DFT results

Crystal  Space group  Case  Theory  Result
Ni3Al  Pm-3m  L12-ordered, fully relaxed [100] tensile test  PBEsol  volume strain εV in tension at ε = 1% 0.3 %; volume strain εV in tension at ε = 2.5% 0.7 %; volume strain εV in tension at ε = 5% 1.5 %; volume strain εV in tension at ε = 7.5% 2.4 %; volume strain εV in tension at ε = 10% 3.5 %
InP  F-43m  ordered alloy with Ge on 1 of 8 In sites, electrically neutral F-43m cell of In7GeP8, tensile test along [111], fully relaxed apart from the imposed strain  r2SCAN  volume strain εV in tension at ε = 1% 0.4 %; volume strain εV in tension at ε = 2.5% 1.1 %; volume strain εV in tension at ε = 5% 2.3 %; volume strain εV in tension at ε = 7.5% 3.6 %; volume strain εV in tension at ε = 10% 5.1 %; volume strain εV in tension at ε = 12.5% 6.8 %